Calculated properties

a-InGaZnO4 (6.9 OH/nm²), surface Zn atom (bonded to 3 O, and to F of the adsorbate; 1.4 Å below the adsorbate-free surface's top heavy atom) beside reacted NF3 (split into FNO (with O from the slab, with no bond to the surface), F (on Ga and Zn) and F (on Ga)), adsorbed at a surface density of 0.86 × 10¹⁴ per cm² by r2SCAN on r2SCAN+rVV10 geometries (remark: one small patch, and a learned potential made the glass; the surface is metastable, as it has a lower form; other products may be lower) → initial-state Bader charge of Zn (no core hole) 1.34 e, final-state Bader charge of Zn, including the core-hole charge 1.95 e